Calculated properties

GaCr4 in I4/m, tetragonal was studied in MACE-MPA-0 (machine-learned potential), where its bulk elastic modulus equals 167 GPa.

Within PET-OMAD-S (machine-learned potential), ZrHf3CN3 in Pm-3m, cubic is found to have a bulk elastic modulus of 250 GPa.

Within PET-OMAD-S (machine-learned potential), GaAl3As3Bi in R3m, rhombohedral is found to have a bulk elastic modulus of 57 GPa.

Within DFT-HSE06, SnMoNb6 in Pm-3, cubic is found to have a bulk elastic modulus of 194 GPa.

PdCo2Pt in P4mm, tetragonal was studied in DFT-r2SCAN (remark: doubtful: it relaxed to a cell whose proportions differ from the given one's by over 8%), where its bulk elastic modulus equals 209 GPa.

Within DFT-PBEsol, Na3AuSe2 in R-3c is found to have a bulk elastic modulus of 26 GPa.

GaZn2Pt2 in P-3m1, trigonal was studied in SevenNet-0 (machine-learned potential), where its bulk elastic modulus equals 121 GPa.

Within CAM-B3LYP, MgCaSrS3 in C2/c, monoclinic is found to have a bulk elastic modulus of 60 GPa.

NbTi2HfN4 in P3m1, trigonal was studied in MACE-MPA-0 (machine-learned potential), where its bulk elastic modulus equals 277 GPa.

AlTi7N2 in Fm-3m, cubic was studied in SevenNet-0 (machine-learned potential), where its bulk elastic modulus equals 125 GPa.

Within rVV10, Ta2W2O11 in R-3m is found to have a bulk elastic modulus of 55 GPa.

Within DFT-PBEsol, scandium(III) telluride in R-3c, rhombohedral is found to have a bulk elastic modulus of 52 GPa.

Within DFT-PBEsol, CaNb2O6 in C2/m is found to have a bulk elastic modulus of 101 GPa.

Al2WO6 in P-31m was studied in DFT-PBEsol, where its bulk elastic modulus equals 256 GPa.

VSb4 in C2/c, monoclinic was studied in DFT-r2SCAN (remark: doubtful: it relaxed to a cell whose proportions differ from the given one's by over 8%), where its bulk elastic modulus equals 49 GPa.

Within DFT-PBEsol, InRh3CaGe in P-6m2, hexagonal is found to have a bulk elastic modulus of 131 GPa.